Mo1 Ti4 (space group No. 87), (100) surface, 10.7 Å film | PET-OMat-S (machine-learned potential) | surface energy per unit area 2.09 J/m2
B4 In1 Sb5 (space group No. 44), (100) surface, 5.6 Å film | r2SCAN | surface energy per unit area 0.51 J/m2
V4ZnC2S (space group P-6m2), (11-20) surface, 6.0 Å film | HSE06 (remark: doubtful: it includes the strain energy of another functional's geometry) | surface energy per unit area 2.34 J/m2
N2 O1 Ta1 Y1 (space group No. 62), (110) surface, 9.2 Å film | PBEsol | surface energy per unit area 1.96 J/m2